r²SCAN+U predicts that triclinic Ti7W6O30 in P1 has a volume scaling exponent of the magnetic moment of 0.06 and a bulk modulus under hydrostatic loading of 92.5 GPa.
r²SCAN shifted to the HSE06 gap gives monoclinic KSeO2Cl in P21/m a principal refractive index at 589 nm (axis inclined 4° to c) of 1.68, a refractive index at 589 nm for light polarized along b of 1.82 and a refractive index at 589 nm nearly parallel to a* of 2.53.
r²SCAN+U predicts that orthorhombic CaPu2F11 in Ibam has an E_form of -3.67 eV per atom.
r2SCAN predicts that tetragonal WIr3Ga2 in P4/mmm has an unscreened Drude plasma frequency ħω_p of 5.77 eV, a minimum unscreened plasma energy over polarizations of 5.48 eV, a Q_LSP (−ε′/ε″) at 633 nm of 0.12, an opaque-surface solar absorptance α_sol of 40 %, a visible light transmittance of a 10 nm film of 23 % and an energy width ΔE of the hyperbolic window of 0.00 eV.
r²SCAN+U+rVV10 shifted to the HSE06 gap gives tetragonal Cs2MnBr2Cl4 in I4/mmm a long-wavelength refractive index of 2.06, an electronic contribution to the dielectric constant of 4.25, a n(589 nm) of 2.74, an optical anisotropy Δn in the long-wavelength limit of 0.169, a birefringence at 589 nm of 0.814 and an energy at which direct absorption first reaches 1 per micrometre of 1.84 eV.
r²SCAN+rVV10 predicts that Ba2CeInSe5 in Cmc21 has an average QTAIM charge of Ba of 1.46 e, an average QTAIM charge of Ce of 1.78 e, an average QTAIM charge of In of 1.09 e and an average QTAIM charge of Se of -1.16 e.
r²SCAN+rVV10 gives Al3AsTe3 in Cm a normalized first moment of the occupied Te 5s projected density of states about the VBM of -11.57 eV, a Te 5p orbital occupancy per atom of 4.4 and a normalized first moment of the occupied Te 5p projected density of states about the VBM of -3.11 eV.
r²SCAN+U predicts that monoclinic Cs4PuF7 in C2/m has a nearest-neighbour bond length d(Pu–F) of 2.25 Å and a nearest-neighbour bond length d(Cs–F) of 2.74 Å.
r2SCAN predicts that rhombohedral Hf6Al7 in R-3m has a calculated E_gap with SO coupling of 0.00 eV.
r²SCAN+rVV10 predicts that triclinic C16H28N2NiO8 in P-1 has a distance to the convex hull of 195 meV/atom, a cohesive energy of 4.47 eV per atom and a crystal density of 1.72 g/cm3.
r2SCAN gives Na8CeO6 in R-3 a mean atomic volume of 13.7 Å³ per atom.
r²SCAN+rVV10 predicts that monoclinic YIn3Te6 in P21/m has an E_form of -0.66 eV per atom.
r2SCAN predicts that tetragonal LaZnBiO in P4/nmm has a nearest-neighbour bond length d(La–O) of 2.42 Å and a nearest-neighbour bond length d(Zn–Bi) of 2.79 Å.
r2SCAN gives YbOs2Al10 in Cmcm a DOS at the Fermi level of 0.44 per eV per atom.
r2SCAN gives orthorhombic NiSn2 in Cmce an imaginary dielectric function ε_2 (interband only) at 3 eV of 23 and an imaginary dielectric function ε_2 (interband only) at 5 eV of 7.5.
r2SCAN predicts that monoclinic CsLa(NH2)4 in Cc has an electron DOS mass m_de of 0.49 m_0, an effective density of states in the conduction band at room temperature of 8.5e+18 per cm³, an energy separation to the next conduction band of 1.20 eV, a hole effective mass m_p* of 7.2 m_0, a m*_DOS,h of 8.3 m_0 and a N_v at room temperature of 6e+20 per cm³.
r2SCAN gives Na2GeIr2S6 in C2/m a normalized first moment of the occupied S 3p projected density of states about the VBM of -3.16 eV.
r²SCAN shifted to the HSE06 gap predicts that Sillén-type BaBiO2Br in Cmcm has a long-wavelength refractive index of 2.02, an electronic contribution to the dielectric constant of 4.07, a n(589 nm) of 2.07, an optical anisotropy Δn in the long-wavelength limit of 0.111, a birefringence at 589 nm of 0.122 and an Abbe number of 26.
r2SCAN predicts that YGa3 in R-3m has an Y 4d orbital occupancy per atom of 2.3, a band center ε_4d − E_F of occupied Y states of -2.50 eV, a Ga 4s orbital occupancy per atom of 1.1, a band center ε_4s − E_F of occupied Ga states of -6.19 eV, a Ga 4p orbital occupancy per atom of 2.0 and a band center ε_4p − E_F of occupied Ga states of -3.41 eV.
r2SCAN gives monoclinic Pt6BBi2 in C2/m a mean interband ε″ (800–2500 nm) of 44.
r²SCAN+rVV10 predicts that monoclinic Rb2Er2PaS6 in C2/m has a Pa spin moment magnitude (with SOC, without 4f moments) of 0.88 μ_B and a net non-4f spin moment including spin–orbit interaction of 0.95 μB per formula unit.
r2SCAN predicts that tetragonal LaCoCuP2 in I-4m2 has a 11 component of the elastic stiffness tensor in Voigt notation of 217 GPa, a 12 component of the elastic stiffness tensor in Voigt notation of 42.9 GPa, a 13 component of the elastic stiffness tensor in Voigt notation of 78.1 GPa, a 33 component of the elastic stiffness tensor in Voigt notation of 124 GPa, a 44 component of the elastic stiffness tensor in Voigt notation of 48.4 GPa and a 66 component of the elastic stiffness tensor in Voigt notation of 67.3 GPa.
r²SCAN+rVV10 predicts that monoclinic CsAgCaCl4 in P21/m has an electron DOS mass m_de of 0.48 m_0, an effective density of states in the conduction band at room temperature of 8.3e+18 per cm³, an energy separation to the next conduction band of 1.29 eV, a hole effective mass m_p* of 3.2 m_0, a m*_DOS,h of 6.9 m_0 and a N_v at room temperature of 4.5e+20 per cm³.
r2SCAN predicts that Ba2CuGa3Al4 in P-4m2 has an average QTAIM charge of Ba of 1.16 e, an average QTAIM charge of Cu of -0.96 e, an average QTAIM charge of Ga of -1.44 e and an average QTAIM charge of Al of 0.74 e.